DFT results

At the r2SCAN+rVV10 level, the (010) surface of orthorhombic silver tin telluride Ag2SnTe3 in #44 (AgTe termination above SnTe) shows a work function of 4.82 eV.
At the DFT (r2SCAN) level, the (100) surface of Ba4SrCa4 in I4/mmm (ending in 2 Ca over Ba) shows a work function of 2.54 eV.
According to DFT (r2SCAN), the (10-10) surface of SrPd5 in P6/mmm (ending in SrPd over Pd) has a work function of 2.93 eV.
According to DFT (r2SCAN), the (10-10) surface of GdAgGe in P-62m (ending in half a plane of GdAgGe over Ag) has a work function of 3.62 eV.
At the DFT (r2SCAN) level, the (110) surface of tetragonal intermetallic PdPb2 in #140 (Pb termination above 2 Pd) shows a work function of 3.96 eV.
According to DFT (r2SCAN), the (0001) surface of hexagonal calcium platinum silicide Ca10Pt7Si3 in #193 (3 Pt termination above 3 Ca) has a work function of 3.20 eV.
At the DFT (r2SCAN) level, the (0001) surface of hexagonal intermetallic SmMgPd in #189 (Mg3Pd2 termination above Sm3Pd) shows a work function of 3.49 eV.
At the DFT (r2SCAN) level, the (0001) surface of hexagonal intermetallic LiDySn in #186 (3 Li termination above Sn) shows a work function of 3.81 eV.